Computed values

formula; symmetry; functional; remark; calculated VBM–CBM gap [eV]
MoNbS2Se2; P-6m2; LDA; -; 0.00
KRb3S2; P-4m2; HSE06; -; 2.95
NiBaBr6; R-3m; HSE06; doubtful; 0.72
Ga2BaSe4; Cccm; r2SCAN+D4; -; 2.26